DFT results

- monoclinic zirconium oxide (P21/c, monoclinic), Mg substitutional on Zr complexed with a Si substitutional on Zr, charge -1, spin 1/2, about C1 symmetry, nucleus: O with 3 Zr at 2.06 to 2.18 Å, 2.51 Å from the atom with the most spin: HSE (remark: this charge is never the stable one; the sign means little, as η is near 1) C_Q(¹⁷O) -0.92 MHz, EFG asymmetry (V_xx − V_yy)/V_zz 0.95
- monoclinic hafnium dioxide, Y substitutional on Hf complexed with an interstitial Li atom, charge +1, spin 1/2, about C1 symmetry, nucleus: O with 3 Hf at 2.03 to 2.18 Å, 2.75 Å from the atom with the most spin: HSE (remark: a lower, rearranged state exists; the sign means little, as η is near 1) C_Q(¹⁷O) -1.48 MHz, EFG asymmetry (V_xx − V_yy)/V_zz 0.97
- alpha-aluminium oxide (R-3c, rhombohedral), Os substitutional on Al, charge 0, spin 1/2, about C3 symmetry, nucleus: O with 3 Al at 1.84 to 2.03 Å and 1 Os at 2.04 Å, 2.04 Å from the atom with the most spin, mean of 3 alike: r2SCAN on HSE06 geometries C_Q(¹⁷O) 2.94 MHz, net spin within the atom's Voronoi cell 0.030 electrons